First-principles data

With PBE+D3(BJ), we obtain for S_Br in Cu₂SeBr (space group R3m, #160) (sublattice concentration 1/7) a density of states within about 0.4 eV of the Fermi level of 0.563 states/eV per atom. Calculations on Fe substituting for Sn in SnPtSe4 (space group P-3m1) (1 in 4) with DFT-r2SCAN (remark: doubtful) yield a density of states within about 0.4 eV of the Fermi level of 0.292 states/eV per atom. With optB86b-vdW, we obtain for Bi_Sn in SnCSi₆ (space group R3m, #160) (sublattice concentration 1/4) a density of states within about 0.4 eV of the Fermi level of 0.170 states/eV per atom. With DFT-PBE, we obtain for neutral Ta_Co in ordered Ta₀.₅Nb₀.₅Co₂ (space group F4̄3m, #216) (24 atoms per supercell) a density of states within about 0.4 eV of the Fermi level of 1.401 states/eV per atom, a largest spin moment on one atom of 0.003 μB and a spin polarisation near the Fermi level of -0.86 %. Calculations on neutral Niᵢ in Ni (space group I4/mmm, #139) (27-atom supercell at +1.5% (001) epitaxial strain) with DFT-PBE yield a density of states within about 0.4 eV of the Fermi level of 1.532 states/eV per atom, a spin polarisation near the Fermi level of -62.77 %, a net spin moment of the cell of 17.14 μB and a largest spin moment on one atom of 0.679 μB. With DFT-r2SCAN, we obtain for neutral Ti_Hf in ordered Hf₀.₅Ti₀.₅C (space group P4/mmm, #123) (32 atoms per supercell) a density of states within about 0.4 eV of the Fermi level of 0.134 states/eV per atom. With DFT-PBEsol, we obtain for PtPdGe₂ (space group Pmn2₁, #31) a density of states within about 0.4 eV of the Fermi level of 0.288 states/eV per atom. Calculations on a neutral B interstitial in YAl2 (space group Fd-3m) (24-atom cell) with MS2 yield a density of states within about 0.4 eV of the Fermi level of 0.379 states/eV per atom. Calculations on WReS2Te2 (space group Pm) with DFT-PBE yield a density of states within about 0.4 eV of the Fermi level of 0.437 states/eV per atom and a largest spin moment on one atom of 0.002 μB. Calculations on C_N (site 1 of 2) in HfZr₂N₃ (space group Immm, #71) (16.7% C doping) with DFT-r2SCAN (remark: doubtful: the k-mesh, or the interpolation on it, may be too coarse) yield a density of states within about 0.4 eV of the Fermi level of 0.266 states/eV per atom. With LAK, we obtain for neutral Te_Sn (next to 6 S) in ordered SnS₁.₅Te₀.₅ (space group P3m1, #156) (24 atoms per supercell) a density of states within about 0.4 eV of the Fermi level of 0.188 states/eV per atom. Calculations on ordered CdS₀.₅Se₀.₅ (space group P4/nmm, #129) with rVV10 yield a density of states within about 0.4 eV of the Fermi level of 0.253 states/eV per atom.